{"compound": "beta-Ga2O3", "system": "Al_Ga–Be_Ga, charge +1, spin 1, on the Ga site with 4 O at a mean 1.84 Å and the Ga site with 6 O at a mean 2.00 Å, about C1 symmetry, nucleus: Ga with 6 O at 1.92 to 2.16 Å, 2.16 Å from the atom with the most spin", "method": "HSE06", "remark": "the isotropic part lacks core polarization", "principal ⁶⁹Ga hyperfine value (smallest in size) [MHz]": -18.1, "principal ⁶⁹Ga hyperfine value (middle in size) [MHz]": -18.5, "principal ⁶⁹Ga hyperfine value (largest in size) [MHz]": -19.5}
{"compound": "wurtzite GaN", "space_group": "P63mc", "system": "Mg on Ga's site next to Mn on Ga's site, charge 0, spin 3/2, about Cs symmetry, nucleus: Ga with 4 N at 1.94 to 1.98 Å, 3.18 Å from the atom with the most spin, mean of 2 alike", "method": "HSE06", "remark": "the isotropic part lacks core polarization", "principal ⁶⁹Ga hyperfine value (smallest in size) [MHz]": 28.0, "principal ⁶⁹Ga hyperfine value (middle in size) [MHz]": 28.1, "principal ⁶⁹Ga hyperfine value (largest in size) [MHz]": 33.4}